Relaxed structures from a DFT study of interstitial C at the 1/2⟨111⟩ edge dislocation in Nb (Im-3m)

They can include metastable forms and reference structures, such as a clean host or a free molecule. Learned potentials proposed many of the starting structures, and made any amorphous part.

The defect in the perfect supercell (CNb216), relaxed in PBEsol with the first 30 atoms held:
217
Lattice="22.6749 0 0 11.3375 20.8283 4.0084 0 0 8.0168" pbc="T T T"
Nb 14.172 0 0
Nb 13.227 2.314 1.336
Nb 13.227 6.943 1.336
Nb 12.282 0 2.672
Nb 12.282 13.886 2.672
Nb 15.117 13.886 2.672
Nb 14.172 11.571 4.008
Nb 19.841 16.2 4.008
Nb 31.178 16.2 4.008
Nb 13.227 0 5.345
Nb 13.227 4.629 5.345
Nb 13.227 9.257 5.345
Nb 10.393 13.886 5.345
Nb 13.227 13.886 5.345
Nb 16.061 13.886 5.345
Nb 21.73 18.514 5.345
Nb 24.565 18.514 5.345
Nb 27.399 18.514 5.345
Nb 12.282 11.571 6.681
Nb 17.951 16.2 6.681
Nb 29.288 16.2 6.681
Nb 11.338 13.886 8.017
Nb 14.172 13.886 8.017
Nb 22.675 18.514 8.017
Nb 25.509 18.514 8.017
Nb 13.227 11.571 9.353
Nb 18.896 16.2 9.353
Nb 30.233 16.2 9.353
Nb 23.62 18.514 10.689
Nb 26.454 18.514 10.689
Nb 17.006 0 0
Nb 19.835 0.006 0.005
Nb 22.662 -0.001 0.006
Nb 10.399 2.315 1.337
Nb 16.057 2.311 1.333
Nb 18.893 2.313 1.335
Nb 16.056 6.936 1.335
Nb 18.882 6.934 1.334
Nb 7.556 6.95 1.346
Nb 10.392 6.95 1.342
Nb 1.885 2.225 1.398
Nb 4.792 2.229 1.395
Nb 7.595 2.292 1.354
Nb 21.722 2.303 1.351
Nb 4.729 6.919 1.358
Nb 20.797 4.619 2.64
Nb 20.752 9.281 2.641
Nb 23.606 9.296 2.645
Nb 17.948 0.001 2.675
Nb 20.775 0.004 2.682
Nb 6.629 4.626 2.702
Nb 9.454 4.637 2.683
Nb 12.284 4.632 2.673
Nb 15.111 4.624 2.669
Nb 17.948 4.617 2.663
Nb 23.628 4.613 2.664
Nb 6.602 9.25 2.668
Nb 26.441 9.231 2.653
Nb 9.447 9.259 2.676
Nb 12.283 9.258 2.674
Nb 15.107 9.255 2.671
Nb 17.923 9.26 2.666
Nb 3.806 4.593 2.789
Nb 22.648 6.978 3.891
Nb 2.848 2.276 4.037
Nb 5.701 2.29 4.041
Nb 8.531 2.311 4.015
Nb 11.347 2.316 4.01
Nb 14.171 2.313 4.008
Nb 17.007 2.312 4.005
Nb 19.852 2.321 4.013
Nb 22.688 2.34 4.029
Nb 11.343 6.948 4.012
Nb 14.17 6.939 4.008
Nb 16.999 6.934 3.998
Nb 19.825 6.946 3.979
Nb 5.656 6.952 4.041
Nb 8.505 6.955 4.018
Nb 25.501 6.959 4.016
Nb 8.506 11.571 4.006
Nb 11.339 11.574 4.008
Nb 16.994 11.581 4.003
Nb 19.823 11.589 3.993
Nb 22.663 11.615 3.979
Nb 25.518 11.576 3.994
Nb 28.354 11.568 3.999
Nb 11.331 16.198 4.009
Nb 14.166 16.194 4.01
Nb 17.005 16.193 4.01
Nb 22.68 16.204 4.005
Nb 25.515 16.202 4.008
Nb 28.346 16.198 4.007
Nb 14.175 20.788 4.03
Nb 17.034 20.783 4.027
Nb 19.863 20.813 4.013
Nb 22.682 20.826 4.009
Nb 16.061 -0.001 5.345
Nb 18.893 0.001 5.348
Nb 7.572 4.637 5.348
Nb 10.398 4.635 5.346
Nb 16.062 4.621 5.339
Nb 18.898 4.621 5.335
Nb 21.725 4.653 5.323
Nb 7.561 9.258 5.346
Nb 10.396 9.26 5.348
Nb 16.055 9.256 5.344
Nb 18.859 9.279 5.328
Nb 21.662 9.342 5.287
Nb 24.569 9.348 5.283
Nb 27.407 9.269 5.331
Nb 7.563 13.886 5.341
Nb 18.889 13.898 5.335
Nb 21.729 13.91 5.33
Nb 24.574 13.9 5.342
Nb 27.408 13.883 5.339
Nb 13.218 18.5 5.347
Nb 30.229 18.513 5.348
Nb 21.722 0.019 5.356
Nb 4.738 4.611 5.374
Nb 24.561 4.678 5.437
Nb 10.383 18.517 5.35
Nb 16.063 18.49 5.359
Nb 18.902 18.502 5.354
Nb 23.38 7.237 6.501
Nb 3.822 2.215 6.677
Nb 6.647 2.29 6.691
Nb 9.461 2.312 6.678
Nb 12.284 2.315 6.681
Nb 15.113 2.312 6.678
Nb 17.954 2.312 6.677
Nb 20.795 2.339 6.695
Nb 23.624 2.305 6.704
Nb 12.281 6.945 6.683
Nb 15.114 6.938 6.68
Nb 17.94 6.941 6.67
Nb 26.371 6.897 6.712
Nb 6.628 6.95 6.688
Nb 9.452 6.951 6.685
Nb 20.685 6.965 6.657
Nb 6.619 11.565 6.676
Nb 9.448 11.572 6.681
Nb 15.109 11.574 6.68
Nb 17.928 11.587 6.677
Nb 20.757 11.617 6.663
Nb 23.617 11.612 6.66
Nb 26.468 11.572 6.675
Nb 9.445 16.201 6.682
Nb 12.276 16.198 6.682
Nb 15.112 16.195 6.684
Nb 20.787 16.207 6.679
Nb 23.626 16.206 6.68
Nb 26.461 16.202 6.68
Nb 12.273 20.824 6.696
Nb 15.128 20.785 6.711
Nb 17.969 20.81 6.697
Nb 20.798 20.819 6.687
Nb 26.452 20.826 6.681
C 24.563 5.786 7.349
Nb 5.768 4.606 8.041
Nb 8.514 4.63 8.028
Nb 11.34 4.634 8.018
Nb 14.173 4.626 8.015
Nb 17.002 4.62 8.013
Nb 19.826 4.621 8.011
Nb 22.758 4.675 7.987
Nb 5.659 9.233 8.003
Nb 8.5 9.259 8.021
Nb 11.341 9.259 8.019
Nb 14.17 9.256 8.017
Nb 16.993 9.26 8.02
Nb 19.807 9.281 8.008
Nb 25.505 9.267 7.995
Nb 22.632 9.358 8.022
Nb 8.503 13.885 8.015
Nb 17 13.892 8.015
Nb 19.838 13.896 8.005
Nb 22.685 13.902 8.004
Nb 25.525 13.891 8.014
Nb 28.351 13.883 8.013
Nb 11.33 18.516 8.022
Nb 14.164 18.508 8.024
Nb 17.011 18.5 8.031
Nb 19.847 18.509 8.022
Nb 28.343 18.514 8.019
Nb 31.177 18.52 8.021
Nb 3.073 4.336 8.196
Nb 24.568 6.894 9.261
Nb 21.715 6.961 9.325
Nb 7.561 11.57 9.35
Nb 18.873 11.582 9.344
Nb 21.718 11.601 9.329
Nb 24.576 11.578 9.336
Nb 27.407 11.553 9.342
Nb 21.737 16.202 9.349
Nb 10.392 11.572 9.353
Nb 16.05 11.576 9.351
Nb 10.387 16.202 9.353
Nb 13.22 16.199 9.353
Nb 16.055 16.198 9.357
Nb 24.572 16.201 9.353
Nb 27.404 16.198 9.353
Nb 13.215 20.822 9.371
Nb 16.073 20.799 9.378
Nb 18.918 20.818 9.362
Nb 21.741 20.824 9.356
Nb 9.448 13.886 10.687
Nb 17.945 13.89 10.684
Nb 20.781 13.9 10.676
Nb 23.628 13.892 10.682
Nb 26.461 13.883 10.685
Nb 29.29 13.88 10.685
Nb 12.266 18.509 10.693
Nb 15.106 18.498 10.703
Nb 17.954 18.503 10.701
Nb 20.791 18.508 10.691
Nb 29.288 18.515 10.691
Nb 32.116 18.517 10.693
